Simulation summary

When a germanium-on-aluminum substitution (Ge_Al) in L12 TiAl3 (Pm-3m) (1 out of 24) is calculated with r2SCAN+rVV10, the density of states within about 0.4 eV of the Fermi energy is 0.527 states/eV per atom. When ZnTe (R-3m) is calculated with LDA, the hole conductivity effective mass (directional harmonic mean) is 0.404 m_0. In experiments on ZnTe (zinc blende, F-43m), the hole mass is 0.6 m_e (single value). When a bismuth-on-silicon substitution (Bi_Si) in tetragonal Nb3Si2 (P4/mbm) (1 out of 12) is calculated with r²SCAN, the substitution energy E_sub is 3.88 eV. When the tetragonal Ru4CuAl5 (110) surface (P4/mmm) (thickness t = 8.5 Å) is calculated with HSE06 (remark: doubtful: it includes the strain energy of another functional's geometry), the surface formation energy is 2.26 J m⁻². We ran HISS on the monoclinic InGaAlP3 (010) surface (Cc) (thickness t = 11.9 Å) (remark: doubtful: it includes the strain energy of another functional's geometry) and found that its surface formation energy is 0.95 J m⁻². When a neutral silver-on-palladium antisite (Ag_Pd) (site 2 of 5) in tetragonal MnPd14Ag (P4/mmm) (cell size N_atoms = 32) is calculated with r²SCAN, the density of states within about 0.4 eV of the Fermi energy is 1.028 states/eV per atom, the spin polarization ratio near the Fermi energy is -20.48 %, the total spin moment per cell is 16.45 Bohr magnetons and the largest local spin magnetic moment μ_spin is 4.299 Bohr magnetons. We ran PET-MAD-S 1.6 (machine-learned potential) on the (010) surface of Sc6Se2S3 (C2/m) (5.5 Å film) and found that its surface formation energy is 1.13 J m⁻². We ran PBEsol on the hexagonal SrPt3Si2 (10-10) surface (P6_3/mmc) (thickness t = 7.2 Å) and found that its density of states within about 0.2 eV of the Fermi energy is 0.449 states/eV per atom.